Compound & Space group & System & Theory & Remark & Result \\
\hline
In1 P1 & - & ruthenium at the indium position, charge +1, atom: P with 1 Ru at 2.27 Å and 3 In at 2.63 Å, 2.3 Å from the defect & PBEsol ΔSCF on r²SCAN geometries & such values missed their lab check, which had only other elements; one k-point can split like atoms by about 0.3 eV & core-level P 2p binding-energy shift (relative to the perfect crystal) 0.51 eV \\
Ga1 P1 & - & selenium at the phosphorus position, charge +1, atom: P with 4 Ga at 2.34 to 2.37 Å, 3.9 Å from the defect & PBEsol ΔSCF on r²SCAN geometries & such values missed their lab check, which had only other elements; one k-point can split like atoms by about 0.3 eV & core-level P 2p binding-energy shift (relative to the perfect crystal) 0.32 eV \\
Hf1 O4 Si1 & I4$_{1}$/amd, tetragonal & defect pair of phosphorus at the silicon position and a hafnium vacancy, charge -1, atom: P with 4 O at 1.50 to 1.56 Å, part of the defect & PBEsol ΔSCF on r²SCAN geometries & such values missed their lab check, which had only other elements & core-level P 2p binding-energy shift (relative to P on Si's site at charge +1) -1.10 eV \\
zircon (ZrSiO$_{4}$) & - & defect pair of lanthanum at the zirconium position and phosphorus at the silicon position, charge 0, atom: P with 4 O at 1.53 to 1.55 Å, part of the defect & PBEsol ΔSCF on r²SCAN geometries & such values missed their lab check, which had only other elements & core-level P 2p binding-energy shift (relative to P on Si's site at charge +1) -0.43 eV \\